Simulation summary

MgAl<sub>2</sub>H<sub>8</sub> (#164), 2D sheet, 2 layers by r2SCAN+D3(BJ) → energy of cleavage 0.4 J/m^2
In<sub>3</sub>PAsSb (#44), (100) surface plane, 6.5 Å film by HSE06 hybrid DFT → calculated lowest direct band-gap energy E<sub>dir</sub> 1.298 eV
Ag<sub>3</sub>Br<sub>2</sub>I (#139) by DFT (PBEsol) → conduction-band effective mass 0.18 m_e
In<sub>6</sub>Se<sub>3</sub>Te<sub>2</sub>S (#8) by PET-OMat-S+D3(BJ) (machine-learned potential) → volume 31 Å³/atom
IrPtRh4Co6 (P1) by PET-OMat-S (machine-learned potential) → bulk modulus 157 GPa
TaAsP, (100) thin film, about 12 Å thick (on the ordered crystal's own axes), with Sb for the outermost As by RPBE (remark: doubtful: the average over energy may be far from the value at the Fermi level itself, and can even change the other way) → density of states within about 0.2 eV of the Fermi energy 0.313 states/eV per atom
Hf3GeSi2N8 (Pm) by GLLB-SC (remark: doubtful) → harmonic mean of the directional hole effective masses 3.773 m_e
BiSbS<sub>3</sub> (#8), 2D sheet, 2 layers by HSE06 hybrid DFT (remark: doubtful) → CBM depth below vacuum 4.8 eV
MgAl<sub>2</sub>S<sub>2</sub>Se<sub>2</sub> (#166), iodine-for-selenium substitution (I<sub>Se</sub>), under -2.4% of biaxial strain in the (0001) plane (on the ordered crystal's own axes), 25% I by PBE+D3(BJ) → unit cell dimension a 3.694 Å, cell length c 38.23 Å, mean distance between the dopant and its 3 nearest neighbours 2.822 Å, relative change in mean atomic volume 1.129 %
AlSc<sub>2</sub>N<sub>3</sub> (#139), (001) surface plane, 19.6 Å film by r2SCAN meta-GGA → mean distance to the closest neighbouring atom 2.070 Å, vertical distance between the film's topmost and bottommost nuclei 17.16 Å, closest atom–atom distance 2.019 Å
Sn<sub>2</sub>Si<sub>7</sub>C (#1), neutral silicon vacancy (V<sub>Si</sub>) (site 1 of 7), 30-atom cell, from the pure elements by RPBE (remark: doubtful: it includes the strain energy of another functional's geometry) → E<sub>form</sub> 1.2 eV
orthorhombic FeB<sub>4</sub>, (010) surface plane, 5.3 Å film by DFT (PBE) (remark: doubtful: it includes the strain energy of another functional's geometry) → surface energy σ 3.7 J/m^2